Computed values

At the HSE06 ΔSCF on r2SCAN+rVV10 geometries level, a surface Al atom (bonded to 3 N, and to Cl of the adsorbate; 1.7 Å below the adsorbate-free surface's top heavy atom; one of 3 alike) beside intact adsorbed SiCl4 on AlN(0001) with 0.75 F per top-layer Al atom (coverage 1.00 per nm²) (remark: its lab check passed, but had no case like this; the slab has an unscreened polarization field; the slab's own field lowers the top's lines by roughly 0.55 eV against the substrate's; its calibration, in a metal, may not carry over; at best metastable, as a reacted form is lower; a bond of the surface opens) shows an Al 2p3/2 core-level binding energy (CLBE, from the surface's pre-adsorption vacuum level, aligned to one measured peak) of 80.58 eV.